r2SCAN+rVV10 gives HgPd2Te3 [P-3m1] a mean atomic volume of 24.5 A^3/atom.
PBEsol predicts that Heusler LiAg2Sn has a calculated VBM–CBM gap of 0.00 eV.
r2SCANh predicts that monoclinic strontium metaniobate has an electronic contribution to the dielectric constant of 4.46, a lowest zone-centre optical mode frequency of 83 cm^-1 and a maximum zone-center phonon frequency with LO-TO splitting of 908 cm^-1.
r2SCAN predicts that Ba2O [P4/nmm] has a shear modulus G of 7 GPa and a Young's modulus E of 19 GPa.
r2SCAN gives Os2Al3 [I4/mmm] a volumetric mass density of 11.21 g/cm³, an E_coh of 5.96 eV atom⁻¹ and a Fermi-level density of states of 0.295 per eV per atom.
perturbation theory (r2SCAN) predicts that MgCdSe2 [Pna21] (temperature: 900, bands: hse06, carriers: electrons, doping: 19) has an electronic dielectric constant supplied to AMSET of 5.1.
r2SCAN+rVV10 gives ZnInAsSe [Pmn21] (temperature: 300) a largest principal value of the r2SCAN BTE lattice thermal conductivity tensor at room temperature of 10.46 W/mK, a direction-averaged phonon thermal conductivity of the isotopically pure crystal at room temperature from the Boltzmann transport equation with r2SCAN of 10.27 W/mK, a 4-phonon to total scattering rate ratio for heat-carrying modes (phonon BTE, r2SCAN, 300 K) of 14.1 %, a mean free path above which phonons carry half of the heat at room temperature (Boltzmann transport, r²SCAN) of 161.2 nm, an a-axis lattice thermal conductivity at room temperature (r2SCAN, phonon BTE) of 10.46 W/mK and a κ_lat,b (300 K, BTE, r2SCAN) of 10.36 W/mK.
r2SCAN+rVV10 predicts that the (110) surface of ZrNbO4 [C2/m] has a specific surface energy of 1.09 J m⁻².